Compound & Symmetry & Functional & Remark & Excess enthalpy over a mechanical mixture of Pmm2 Al4As3Sb and Pmm2 Ga4As3Sb [meV/atom] \\
\hline
AlGa3As3Sb & Pmm2, No. 25 & rSCAN & doubtful: it includes the strain energy of another functional's geometry & -7.414 \\